Computed values

Zr2RuAl3 (R-3m)
functional: DFT (r2SCAN)
electrons per atom (filled shells, Zr 4d): 3.0
band centre from the Fermi level (filled shells, Zr 4d): -1.72 eV
electrons per atom (filled shells, Ru 4d): 7.5
band centre from the Fermi level (filled shells, Ru 4d): -2.31 eV
electrons per atom (filled shells, Al 3p): 2.3
band centre from the Fermi level (filled shells, Al 3p): -3.20 eV

ZrIrSi (No. 189)
functional: DFT (r2SCAN)
mean Bader basin volume (Zr): 13.0 Å³
mean Bader basin volume (Ir): 20.9 Å³
mean Bader basin volume (Si): 14.0 Å³

Y₂Rh₃IrSi₄ (No. 115)
functional: DFT (r2SCAN)
unscreened plasma energy of free electrons: 3.90 eV
least unscreened plasma energy over polarisations: 3.63 eV
plasmonic quality −ε1/ε2 at 633 nm: 0.06
sunlight absorbed by an opaque piece: 43 %
daylight through a 10 nm film: 29 %
mean interband ε2 from 800 to 2500 nm: 30

Rb₂ThCl₄F₂ (No. 12)
functional: r2SCAN+rVV10
field gradient Vzz (F): -0.83 ×10²¹ V/m²
field gradient's asymmetry (F): 0.70